compound & symmetry & system & theory & remark & ΔH_f (E_F = E_VBM + E_g/2) [eV] \\
\hline
AgBO2 & Cc & Be substitutional on B (Be_B), in equilibrium with the phases into which the crystal would decompose & r²SCAN with HSE06 band edges & further charges may be stable & 0.05 \\